formula; case; method; magnetic moment of the Co solute [μB]
Co at the Σ3 (111)[1-10] symmetric tilt grain boundary (coherent twin) in fcc Rh; substituting for Rh, 3.2 solute atoms per nm²; DFT (LDA); 1.64